DFT results

TcOF2 (space group Pnna, #52)
functional: r2SCAN
enthalpy of formation: -2.06 eV atom⁻¹

Ba2GeS4 (space group Ama2, #40)
functional: r2SCAN+rVV10
mean Ba Bader volume: 27.6 Å3
mean Ge Bader volume: 12.8 Å3
mean S Bader volume: 32.9 Å3

TeO3 (space group P6322)
functional: r2SCAN
∂Eg/∂p: 47.7 meV/GPa
calculated volumetric deformation potential of the energy gap: -7.62 eV
calculated V(∂Eg^dir/∂V): -8.18 eV
B: 160 GPa

RbFe3(CO3)4 (space group C2, #5)
functional: r2SCAN+U shifted to the HSE06 gap
calculated optical absorption onset relative to Eg: 0.00 eV
photon energy hν at the 10 per micron onset of direct absorption: 3.78 eV
coefficient of direct absorption for 589 nm light: 0.64 per μm
theoretical maximum power conversion efficiency of a 0.5 μm thick solar cell from direct absorption: 19.1 %

Co2SbTe2 (space group P63/mmc, #194)
functional: r2SCAN+rVV10
imaginary part of the interband dielectric function at 0.5 eV: 33
imaginary part of the interband dielectric function at 0.75 eV: 44
imaginary part of the interband dielectric function at 1 eV: 40
imaginary part of the interband dielectric function at 1.25 eV: 26
imaginary part of the interband dielectric function at 1.5 eV: 20
imaginary part of the interband dielectric function at 2 eV: 14

LaTiGe3 (space group P63/mmc, #194)
functional: r2SCAN
orbital-resolved DOS at EF for La 5d (eV⁻¹ per La atom): 0.15
orbital-resolved DOS at EF for La 4f (eV⁻¹ per La atom): 0.081
orbital-resolved DOS at EF for Ti 3d (eV⁻¹ per Ti atom): 0.55
orbital-resolved DOS at EF for Ge 4s (eV⁻¹ per Ge atom): 0.017
orbital-resolved DOS at EF for Ge 4p (eV⁻¹ per Ge atom): 0.12

Zr2CBi (space group R-3m)
functional: r2SCAN
wavelength at the reflectance minimum: 410 nm
reflectivity at the dip: 39 %

Au5Al2Sn2 (space group P-1, #2)
functional: r2SCAN
R(450 nm): 67 %
R(550 nm): 69 %
R(633 nm): 71 %
R(650 nm): 72 %

ScMgIrPd (space group P4mm, #99)
functional: r2SCAN
unscreened Drude ħω_p: 3.16 eV
minimum unscreened plasma energy over polarizations: 2.91 eV
energy of the lowest plasmon mode: 13.17 eV
quasi-static Q_LSPR (−ε1/ε2) at 633 nm: 0.69
absorptance averaged over the solar spectrum in the opaque limit: 36 %
visible transmittance T_vis at a film thickness of 10 nm: 34 %

Mg2ZnSeS2 (space group Cmc21, #36)
functional: r2SCAN shifted to the HSE06 gap
refractive index n along [100] at λ = 589 nm: 2.18
refractive index at 589 nm for light polarized along b: 2.19
refractive index nc at 589 nm: 2.21

CaY2Au (space group Cmcm)
functional: r2SCAN
elastic constant C11: 62.1 GPa
elastic constant C12: 31.7 GPa
elastic constant C13: 40.0 GPa
elastic constant C22: 62.1 GPa
elastic constant C23: 24.6 GPa
elastic constant C33: 54.5 GPa

NiPdCuZn (space group F-43m, #216)
functional: r2SCAN
shear modulus of elasticity: 54.4 GPa
Young modulus: 148 GPa
Poisson's ratio: 0.36
volumetric mass density: 9.82 g/cm³
B: 175 GPa
universal anisotropy: 3.3

K2CuHgF6 (space group I4/m)
functional: r2SCAN+U
enthalpy of formation: -2.29 eV atom⁻¹

Na2GaTiCl6 (space group P1, #1)
functional: HSE06
calculated bandgap energy: 2.38 eV

MgIr2O6 (space group P42/mnm, #136)
functional: r2SCAN
remark: With all its spins parallel, the crystal lies 11 meV per spin above this order in r2SCAN, which is far less than in the model. So its spins don't follow the model, and none of these values can be relied on
average iridium spin moment with its induced spin polarisation included: 0.73 μ_B

Ca5Rh2Sb (space group I4/mcm)
functional: r2SCAN
enthalpy of formation: -0.64 eV atom⁻¹